Q: What does r2SCAN meta-GGA give for Sr5Mg2Zn (Pbam)?
A: The bulk modulus B0 is 18 GPa.

Task: estimate the r2SCAN meta-GGA result for CuSi3Y2 (Imm2).
Answer: bulk modulus B0 106 GPa

Task: estimate the r2SCAN meta-GGA result for CoNb2Rh (P4/mmm).
Answer: bulk modulus B0 204 GPa

Task: estimate the r2SCAN meta-GGA result for CdCsN3O6 (R3).
Answer: bulk modulus B0 35 GPa

Task: estimate the r2SCAN meta-GGA result for Ag2AsCuO4 (P1).
Answer: bulk modulus B0 77 GPa

Q: What does r2SCAN meta-GGA give for Cu5Ir (C2/m)?
A: The bulk modulus B0 is 188 GPa.

Task: estimate the r2SCAN meta-GGA result for HfZr5Rh6 (C2/m).
Answer: bulk modulus B0 176 GPa

Q: What does r2SCAN meta-GGA give for Al7Ba2Sn (P-4m2)?
A: The bulk modulus B0 is 53 GPa.

Task: estimate the r2SCAN meta-GGA result for IrPd2Sc3Sn3 (P-62m).
Answer: bulk modulus B0 121 GPa

Q: What does r2SCAN meta-GGA give for BaF4Sr (R-3m)?
A: The bulk modulus B0 is 67 GPa.

Task: estimate the r2SCAN meta-GGA result for Zr4NbZn3 (P4/mmm).
Answer: bulk modulus B0 112 GPa

Q: What does r2SCAN+U give for Sr3Ta2MoO9 (P-3m1)?
A: The bulk modulus B0 is 182 GPa.

Task: estimate the r2SCAN meta-GGA result for Hf3O (P6322).
Answer: bulk modulus B0 160 GPa

Task: estimate the r2SCAN meta-GGA result for Na4O4Si (P-1).
Answer: bulk modulus B0 65 GPa

Q: What does r2SCAN+U give for Fe3La4NiO12 (P-1)?
A: The bulk modulus B0 is 167 GPa.

Q: What does r2SCAN meta-GGA give for Ga2InMg8 (C2/m)?
A: The bulk modulus B0 is 45 GPa.

Task: estimate the r2SCAN meta-GGA result for CuIn8Sr2 (P4/mmm).
Answer: bulk modulus B0 43 GPa

Q: What does r2SCAN meta-GGA give for AlAuHf (P-62m)?
A: The bulk modulus B0 is 153 GPa.

Task: estimate the r2SCAN meta-GGA result for O4PtSn (P2/m).
Answer: bulk modulus B0 212 GPa

Q: What does r2SCAN meta-GGA give for Hf6RuBi2 (P-62m)?
A: The bulk modulus B0 is 123 GPa.

Q: What does r2SCAN meta-GGA give for Ba3HfO9Zr2 (P-3m1)?
A: The bulk modulus B0 is 166 GPa.

Q: What does r2SCAN+U give for Ca2MnO6Pt (C2/m)?
A: The bulk modulus B0 is 183 GPa.

Q: What does r2SCAN+rVV10 give for Te2W (R3m)?
A: The bulk modulus B0 is 40 GPa.

Task: estimate the r2SCAN meta-GGA result for Heusler AlNi2Ti.
Answer: bulk modulus B0 181 GPa